TiSi (Pnma), Ni migration by the vacancy mechanism, on Ti's site, paired with a vacancy of Ti, axes b < c < a by PBEsol on r2SCAN geometries (remark: not checked against measurements) => solute–vacancy binding enthalpy at 0 K (positive when the pair is bound) 0.35 eV
trigonal Ni-Al compound Ni2Al3 (No. 164), Co diffusion by exchange with a vacancy, substituting for Al, as a complex with a vacant Al site by r2SCAN (remark: not checked against measurements; the host rearranges differently round the pair and the lone vacancy; in the lowest pair an atom of Ni has filled the Al vacancy and left its own site empty) => solute–vacancy binding enthalpy at 0 K (positive when the pair is bound) 0.06 eV
orthorhombic molybdenum hemicarbide (No. 60), Os diffusion by exchange with a vacancy, Mo-site substitution plus Mo vacancy, a < c < b cell convention by r2SCAN (remark: not checked against measurements) => solute–vacancy binding enthalpy at 0 K (positive when the pair is bound) 0.37 eV
IrAl (Pm-3m), Zr migration by the vacancy mechanism, on Al's site, paired with a vacancy of Al by r2SCAN (remark: not checked against measurements; the ideal crystal is unstable in this method) => solute–vacancy binding enthalpy at 0 K (positive when the pair is bound) 0.20 eV
hexagonal tantalum aluminum carbide Ta2AlC (No. 194), Sc diffusion by exchange with a vacancy, Sc substituting for Al together with an Al vacancy as the initial state, whose lowest-energy solute-vacancy complex places Sc on an Ta site by RPBE on r2SCAN geometries (remark: not checked against measurements; the host rearranges differently round the pair and the lone vacancy) => solute–vacancy binding enthalpy at 0 K (positive when the pair is bound) 0.06 eV
tetragonal iridium(IV) oxide (No. 136), Cr diffusion by exchange with a vacancy, substituting for Ir, as a complex with a vacant Ir site by optB86b-vdW on r2SCAN geometries (remark: not checked against measurements) => solute–vacancy binding enthalpy at 0 K (positive when the pair is bound) 0.00 eV
hexagonal tantalum diboride (No. 191), Cr diffusion by exchange with a vacancy, substituting for Ta, as a complex with a vacant Ta site by PBEsol on r2SCAN geometries (remark: not checked against measurements) => solute–vacancy binding enthalpy at 0 K (positive when the pair is bound) -0.02 eV
trigonal divanadium nitride (No. 162), Zn diffusion by exchange with a vacancy, V-site substitutional–vacancy pair, vacancy also on the V site by optB86b-vdW on r2SCAN geometries (remark: not checked against measurements; a structure wasn't relaxed in its final electronic state) => solute–vacancy binding enthalpy at 0 K (positive when the pair is bound) 0.20 eV
cubic Os-Al compound OsAl (No. 221), In diffusion by exchange with a vacancy, substituting for Os, as a complex with a vacant Os site by PBEsol on r2SCAN geometries (remark: not checked against measurements) => solute–vacancy binding enthalpy at 0 K (positive when the pair is bound) 0.24 eV
HfN (Fm-3m), Fe migration by the vacancy mechanism, on Hf's site, paired with a vacancy of Hf by RPBE on r2SCAN geometries (remark: not checked against measurements) => solute–vacancy binding enthalpy at 0 K (positive when the pair is bound) -0.01 eV
orthorhombic dinickel silicide (No. 62), Pd diffusion by exchange with a vacancy, replacing nickel, paired with a nickel vacancy, b the shortest and c the longest axis by optB86b-vdW on r2SCAN geometries (remark: not checked against measurements) => solute–vacancy binding enthalpy at 0 K (positive when the pair is bound) 0.10 eV
hexagonal zirconium boride (No. 191), Re diffusion by exchange with a vacancy, substituting for Zr, as a complex with a vacant Zr site by RPBE on r2SCAN geometries (remark: not checked against measurements; may not be converged with the cell's size) => solute–vacancy binding enthalpy at 0 K (positive when the pair is bound) 0.80 eV